Calculated properties

According to transition-state theory on r2SCAN+rVV10, the reaction [C6H6N]* + InMe3 → Me* + [C6H6N]InMe2 (InMe3 = trimethylindium) at a full inhibitor layer of aniline (bound by aniline + OH* → C6H6N* + H2O; 4.2 per nm²) on a-HfO$_{2}$ with an OH site density of 6.7 sites/nm² (10 Pa gas pressure, 1.19 nm² cell) (remark: not checked against measurements; one patch of a glass that a learned potential made; with estimated vibrations) has a log10 of the net rate per site in s⁻¹, ignoring competing reactions (150 °C) of -16.3, a log10 of the net rate per site in s⁻¹, ignoring competing reactions (250 °C) of -13.8 and a log10 of the net rate per site in s⁻¹, ignoring competing reactions (350 °C) of -12.1.